Simulation summary

DFT-PBEsol predicts that (Be, Ti)-codoped w-GaN with Be on 4.17% and Ti on 4.17% of cation sites (zero pressure, one Ga₄₄Be₂Ti₂N₄₈ SQS) (remark: the same calculation in r2SCAN+rVV10 missed its lab check) has an optical permittivity perpendicular to c of 5.96 and an optical permittivity along c of 6.18. DFT (LDA) predicts that Sc-substituted wurtzite AlN (16.7% cation-site substitution) ((0001) film, in-plane biaxial strain -2%, a single quasi-random Al₄₀Sc₈N₄₈ configuration) (remark: the same calculation in r2SCAN+rVV10 missed its lab check) has an optical permittivity perpendicular to c of 4.89 and an optical permittivity along c of 5.14. DFT (LDA) gives (Mg, Zr)-codoped w-Al₀.₇₅Sc₀.₂₅N with Mg on 2.08% and Zr on 2.08% of cation sites (zero pressure, one Al₃₄Sc₁₂ZrMgN₄₈ SQS) (remark: the same calculation in r2SCAN+rVV10 missed its lab check) an optical permittivity perpendicular to c of 5.24 and an optical permittivity along c of 5.51. r2SCAN+rVV10 predicts that hexagonal wurtzite AlN (0% biaxial strain in the (0001) plane of the film) (remark: this method missed its lab check) has an optical permittivity perpendicular to c of 4.19 and an optical permittivity along c of 4.38. r2SCAN+rVV10 gives (B, Y)-codoped w-AlN with B on 8.33% and Y on 8.33% of cation sites (zero pressure, one Al₄₀B₄Y₄N₄₈ SQS) (remark: this method missed its lab check) an optical permittivity perpendicular to c of 4.59 and an optical permittivity along c of 4.69. DFT-HSE06 predicts that La-substituted wurtzite GaN (41.7% cation-site substitution) (zero pressure, one Ga₂₈La₂₀N₄₈ SQS) (remark: the same calculation in r2SCAN+rVV10 missed its lab check) has an optical permittivity perpendicular to c of 6.22 and an optical permittivity along c of 6.21. r2SCAN+rVV10 predicts that Zn-doped wurtzite AlN with 6.25% cation substitution and compensating N vacancies on 2.08% of N sites (zero pressure, one Al₄₅Zn₃N₄₇ SQS) (remark: this method missed its lab check) has an optical permittivity perpendicular to c of 4.33 and an optical permittivity along c of 4.59. DFT (LDA) gives Ga-substituted wurtzite Al₀.₇₅Sc₀.₂₅N (25% cation-site substitution) (zero pressure, one Al₂₄Sc₁₂Ga₁₂N₄₈ SQS) (remark: the same calculation in r2SCAN+rVV10 missed its lab check) an optical permittivity perpendicular to c of 5.43 and an optical permittivity along c of 5.66. DFT-r2SCAN gives wurtzite AlN with O on 6.25% of the anion sites and compensating vacancies on 2.08% of the cation sites ((0001) film at -3% biaxial strain, Al47N45O3 cell) (remark: the same calculation in r2SCAN+rVV10 missed its lab check) an optical permittivity perpendicular to c of 4.02 and an optical permittivity along c of 4.26. DFT-PBEsol predicts that wz-AlN with Ge and compensating vacancies on 18.8% and 6.25% of the cation lattice sites, respectively (zero pressure, one Al₃₆Ge₉N₄₈ SQS) (remark: the same calculation in r2SCAN+rVV10 missed its lab check) has an optical permittivity perpendicular to c of 4.79 and an optical permittivity along c of 4.98. r2SCAN+rVV10 predicts that La-substituted wurtzite GaN (33.3% cation-site substitution) ((0001) film, in-plane biaxial strain -3%, a single quasi-random Ga₃₂La₁₆N₄₈ configuration) (remark: this method missed its lab check) has an optical permittivity perpendicular to c of 6.83 and an optical permittivity along c of 7.05. DFT-HSE06 gives Nd-substituted wurtzite AlN (25% cation-site substitution) (zero pressure, one Al₃₆Nd₁₂N₄₈ SQS) (remark: the same calculation in r2SCAN+rVV10 missed its lab check) an optical permittivity perpendicular to c of 5.15 and an optical permittivity along c of 5.20. DFT-r2SCAN predicts that wurtzite GaN with Sb on 33.3% of the cation sites (stress-free, one quasi-random Ga32Sb16N48 cell) (remark: the same calculation in r2SCAN+rVV10 missed its lab check) has an optical permittivity perpendicular to c of 7.88 and an optical permittivity along c of 9.00. DFT-r2SCAN predicts that (Mg, Hf)-codoped w-AlN with Mg on 8.33% and Hf on 8.33% of cation sites ((0001) film, in-plane biaxial strain +1%, a single quasi-random Al₄₀Mg₄Hf₄N₄₈ configuration) (remark: the same calculation in r2SCAN+rVV10 missed its lab check) has an optical permittivity perpendicular to c of 4.49 and an optical permittivity along c of 4.73. DFT-PBEsol predicts that Lu-substituted wurtzite Al₀.₆₇Sc₀.₃₃N (4.17% cation-site substitution) (zero pressure, one Al₃₀Sc₁₆Lu₂N₄₈ SQS) (remark: the same calculation in r2SCAN+rVV10 missed its lab check) has an optical permittivity perpendicular to c of 5.52 and an optical permittivity along c of 5.83. DFT-r2SCAN predicts that In-substituted wurtzite AlN (16.7% cation-site substitution) ((0001) film, in-plane biaxial strain 0%, a single quasi-random Al₄₀In₈N₄₈ configuration) (remark: the same calculation in r2SCAN+rVV10 missed its lab check) has an optical permittivity perpendicular to c of 4.57 and an optical permittivity along c of 4.77. DFT-PBEsol gives Ca-doped wurtzite AlN with 18.8% cation substitution and compensating N vacancies on 6.25% of N sites (zero pressure, one Al₃₉Ca₉N₄₅ SQS) (remark: the same calculation in r2SCAN+rVV10 missed its lab check) an optical permittivity perpendicular to c of 5.23 and an optical permittivity along c of 5.50. r2SCAN+rVV10 predicts that hexagonal wurtzite ZnO (+1% biaxial strain in the (0001) plane of the film) (remark: this method missed its lab check) has an optical permittivity perpendicular to c of 4.41 and an optical permittivity along c of 4.42. DFT-r2SCAN gives Lu-substituted wurtzite GaN (16.7% cation-site substitution) ((0001) film, in-plane biaxial strain -2%, a single quasi-random Ga₄₀Lu₈N₄₈ configuration) (remark: the same calculation in r2SCAN+rVV10 missed its lab check) an optical permittivity perpendicular to c of 5.53 and an optical permittivity along c of 5.77. DFT-r2SCAN gives (Ca, Si)-codoped w-GaN with Ca on 8.33% and Si on 8.33% of cation sites ((0001) film, in-plane biaxial strain -2%, a single quasi-random Ga₄₀Ca₄Si₄N₄₈ configuration) (remark: the same calculation in r2SCAN+rVV10 missed its lab check) an optical permittivity perpendicular to c of 5.25 and an optical permittivity along c of 5.55. DFT-PBEsol gives Be-substituted wurtzite ZnO (8.33% cation-site substitution) ((0001) film, in-plane biaxial strain -2%, a single quasi-random Zn₄₄Be₄O₄₈ configuration) (remark: the same calculation in r2SCAN+rVV10 missed its lab check) an optical permittivity perpendicular to c of 4.81 and an optical permittivity along c of 4.99. DFT (LDA) predicts that wurtzite AlN with Hf on 6.25% of the cation sites and compensating vacancies on 2.08% of the cation sites ((0001) film at +1% biaxial strain, one quasi-random Al44Hf3N48 cell) (remark: the same calculation in r2SCAN+rVV10 missed its lab check) has an optical permittivity perpendicular to c of 4.71 and an optical permittivity along c of 4.94. DFT-r2SCAN predicts that wurtzite GaN with Zn on 16.7% of the cation sites and Zr on 16.7% of the cation sites ((0001) film at +2% biaxial strain, one quasi-random Ga32Zn8Zr8N48 cell) (remark: the same calculation in r2SCAN+rVV10 missed its lab check) has an optical permittivity perpendicular to c of 6.19 and an optical permittivity along c of 6.27. DFT-PBEsol predicts that (Zn, Zr)-codoped w-AlN with Zn on 25% and Zr on 25% of cation sites (zero pressure, one Al₂₄Zn₁₂Zr₁₂N₄₈ SQS) (remark: the same calculation in r2SCAN+rVV10 missed its lab check) has an optical permittivity perpendicular to c of 6.30 and an optical permittivity along c of 6.58. DFT (LDA) predicts that (Sr, Hf)-codoped w-AlN with Sr on 4.17% and Hf on 4.17% of cation sites (zero pressure, one Al₄₄Sr₂Hf₂N₄₈ SQS) (remark: the same calculation in r2SCAN+rVV10 missed its lab check) has an optical permittivity perpendicular to c of 4.76 and an optical permittivity along c of 4.97. DFT (LDA) gives (Ca, Hf)-codoped w-AlN with Ca on 16.7% and Hf on 16.7% of cation sites ((0001) film, in-plane biaxial strain 0%, a single quasi-random Al₃₂Ca₈Hf₈N₄₈ configuration) (remark: the same calculation in r2SCAN+rVV10 missed its lab check) an optical permittivity perpendicular to c of 5.37 and an optical permittivity along c of 5.58. DFT-r2SCAN predicts that (Mg, Hf)-codoped w-Al₀.₆₇Sc₀.₃₃N with Mg on 2.08% and Hf on 2.08% of cation sites (zero pressure, one Al₃₀Sc₁₆HfMgN₄₈ SQS) (remark: the same calculation in r2SCAN+rVV10 missed its lab check) has an optical permittivity perpendicular to c of 5.00 and an optical permittivity along c of 5.26. r2SCAN+rVV10 gives (Sr, Sn)-codoped w-AlN with Sr on 4.17% and Sn on 4.17% of cation sites (zero pressure, one Al₄₄Sr₂Sn₂N₄₈ SQS) (remark: this method missed its lab check) an optical permittivity perpendicular to c of 4.42 and an optical permittivity along c of 4.59. DFT (LDA) predicts that wurtzite AlN with B on 8.33% of the cation sites ((0001) film at +1% biaxial strain, one quasi-random Al44B4N48 cell) (remark: the same calculation in r2SCAN+rVV10 missed its lab check) has an optical permittivity perpendicular to c of 4.56 and an optical permittivity along c of 4.74. r2SCAN+rVV10 predicts that La-substituted wurtzite GaN (8.33% cation-site substitution) ((0001) film, in-plane biaxial strain +3%, a single quasi-random Ga₄₄La₄N₄₈ configuration) (remark: this method missed its lab check) has an optical permittivity perpendicular to c of 6.09 and an optical permittivity along c of 6.00. DFT-r2SCAN predicts that wurtzite Al0.67Sc0.33N with Mg on 12.5% of the cation sites and compensating vacancies on 4.17% of the N sites (stress-free, one quasi-random Al26Sc16Mg6N46 cell) (remark: the same calculation in r2SCAN+rVV10 missed its lab check) has an optical permittivity perpendicular to c of 5.03 and an optical permittivity along c of 5.40. DFT-r2SCAN gives (Sr, Ti)-codoped w-AlN with Sr on 12.5% and Ti on 12.5% of cation sites (zero pressure, one Al₃₆Sr₆Ti₆N₄₈ SQS) (remark: the same calculation in r2SCAN+rVV10 missed its lab check) an optical permittivity perpendicular to c of 5.09 and an optical permittivity along c of 5.29.